DFT results

O9SnSr3Ti2 (space group P-3m1, No. 164), -2.4% strain applied along the [11-20] axis | PBEsol | E_strained − E_unstrained 5.878 meV per atom | uniaxial stress (+ tensile, − compressive) -6.404 GPa
Se5Sn3Te (space group R3, No. 146), -0.75% equibiaxial strain in (0001) | HSE06 | computed direct band gap 1.188 eV
Au4V (space group I4/mmm, No. 139) | r²SCAN | electronic density of states near the Fermi level (within about 0.2 eV) 0.618 states/eV per atom
Ge2As2Te5 (space group P-3m1) | B1WC | computed band gap Eg 0.8 eV